Computed values

Task: estimate the perturbation theory (r2SCAN) result for TiCu4Se4 (#160) (temperature: 300, bands: hse06, carriers: electrons, doping: 19).
Answer: ε∞ (AMSET input) 10.5

Q: What does perturbation theory (r2SCAN) give for WYBaRbO6 (#131)?
A: The ε∞ (AMSET input) is 4.3.

Task: estimate the perturbation theory (r2SCAN) result for As4S3 (R3m) (temperature: 600, bands: hse06, carriers: holes, doping: 21).
Answer: ε∞ (AMSET input) 5.8

Q: What does perturbation theory (r2SCAN) give for HfCu2Se3 (#12) (temperature: 600, bands: hse06, carriers: holes, doping: 19)?
A: The ε∞ (AMSET input) is 9.9.

Task: estimate the perturbation theory (r2SCAN) result for SnTe (#62) (temperature: 600, bands: hse06, carriers: electrons, doping: 19).
Answer: ε∞ (AMSET input) 20.2

Q: What does perturbation theory (r2SCAN) give for BiSr2I (#166) (temperature: 900, bands: hse06, carriers: electrons, doping: 19)?
A: The ε∞ (AMSET input) is 6.3.

Task: estimate the perturbation theory (r2SCAN) result for SnMg11As8 (#164) (temperature: 900, bands: hse06, carriers: electrons, doping: 19).
Answer: ε∞ (AMSET input) 10.9

Q: What does perturbation theory (r2SCAN) give for cinnabar HgTe (temperature: 600, bands: hse06, carriers: holes, doping: 19)?
A: The ε∞ (AMSET input) is 12.2.

Task: estimate the perturbation theory (r2SCAN) result for TlCu3S2 (P-3m1) (temperature: 900, bands: hse06, carriers: holes, doping: 19).
Answer: ε∞ (AMSET input) 7.4

Task: estimate the perturbation theory (r2SCAN) result for SnK2SbCl (#156) (temperature: 300, bands: hse06, carriers: electrons, doping: 19).
Answer: ε∞ (AMSET input) 6.6

Task: estimate the perturbation theory (r2SCAN) result for In4Se3S (#186).
Answer: ε∞ (AMSET input) 6.9

Task: estimate the perturbation theory (r2SCAN) result for NbAg3Se4 (#215) (temperature: 900, bands: hse06, carriers: electrons, doping: 19).
Answer: ε∞ (AMSET input) 5.5

Q: What does perturbation theory (r2SCAN) give for Mg3Sb2 (#164) (temperature: 900, bands: hse06, carriers: holes, doping: 19)?
A: The ε∞ (AMSET input) is 11.3.

Task: estimate the perturbation theory (r2SCAN) result for GaSb-I (temperature: 600, bands: hse06, carriers: electrons, doping: 19).
Answer: ε∞ (AMSET input) 15.6

Q: What does perturbation theory (r2SCAN) give for CuSbTe2 (#62) (temperature: 600, bands: hse06, carriers: electrons, doping: 19)?
A: The ε∞ (AMSET input) is 20.1.

Q: What does perturbation theory (r2SCAN) give for CdTl2SiTe4 (#121) (temperature: 600, bands: hse06, carriers: electrons, doping: 19)?
A: The ε∞ (AMSET input) is 10.0.